Within r²SCAN, RbLiLa2O4 [Cmcm] is found to have a quadrupole coupling size (Li) of 0.140 MHz, a highest NQR line (Li) of 0.077 MHz, a field gradient Vzz (La) of 7.46 ×10²¹ V/m², a field gradient's asymmetry (La) of 0.25, a quadrupole coupling size (La) of 37.2 MHz and a highest NQR line (La) of 7.92 MHz.
Within r2SCAN+U+rVV10, CrOCl [Pmmn] is found to have a quadrupole coupling size (O) of 1.32 MHz, a highest NQR line (O) of 0.382 MHz, a field gradient Vzz (Cl) of -10.5 ×10²¹ V/m², a field gradient's asymmetry (Cl) of 0.03, a quadrupole coupling size (Cl) of 20.8 MHz and a highest NQR line (Cl) of 10.4 MHz.
Within r²SCAN, orthorhombic Ge2 La1 Sc1 [No. 62] is found to have a quadrupole coupling size (Sc) of 4.46 MHz and a highest NQR line (Sc) of 0.919 MHz.
Within r²SCAN, V5MoAl2 [P-4m2] is found to have a quadrupole coupling size (Al) of 0.297 MHz and a highest NQR line (Al) of 0.086 MHz.
triclinic La2 Li1 O6 V1 [No. 2] was studied in r²SCAN, where its quadrupole coupling size (V) equals 5.19 MHz and its highest NQR line (V) equals 1.09 MHz.
Within r2SCAN+rVV10, triclinic C<sub>15</sub>H<sub>9</sub>NO<sub>4</sub>S [No. 2] is found to have a quadrupole coupling size (S) of 29.1 MHz and a highest NQR line (S) of 16.7 MHz.
Within r²SCAN, monoclinic Ca2 Ga2 Mg3 [No. 12] is found to have a quadrupole coupling size (Ga) of 22.7 MHz and a highest NQR line (Ga) of 11.5 MHz.
KEuVO4 [Cmcm] was studied in r²SCAN, where its quadrupole coupling size (Eu) equals 332 MHz, its highest NQR line (Eu) equals 98.9 MHz, its field gradient Vzz (V) equals -1.15 ×10²¹ V/m², its field gradient's asymmetry (V) equals 0.04, its quadrupole coupling size (V) equals 1.45 MHz and its highest NQR line (V) equals 0.310 MHz.